First-principles data

a bilayer of ZrSSe (S-Zr-Se from the bottom) on SnS2 in AbC BaC stacking, sites lettered from the bottom, anions in capitals, strained to a common lattice by LDA (remark: not checked against measurements) → energy difference relative to the AbC AcB stacking configuration -24.69 meV per unit cell, d_int (distance between the layers' facing atomic planes) 2.775 Å, electrostatic potential of the top vacuum region relative to the bottom one -67.9 mV, interlayer shear mode frequency in the rigid-layer approximation 20.3 cm⁻¹, rigid-layer breathing mode frequency 38.8 cm⁻¹
ZrSSe/HfSe2 heterobilayer (ZrSSe on top, S-Zr-Se from the bottom) with the top layer slid 7/12 of the long cell diagonal from AbC CbA stacking, strain-matched to a common lattice, stacking letters run upward with anion sites capitalized, AbC AcB falls at 1/3 by r2SCAN+rVV10 (remark: not checked against measurements) → energy difference relative to the AbC AcB stacking configuration 4.68 meV per unit cell, d_int (distance between the layers' facing atomic planes) 3.177 Å, electrostatic potential of the top vacuum region relative to the bottom one -110.3 mV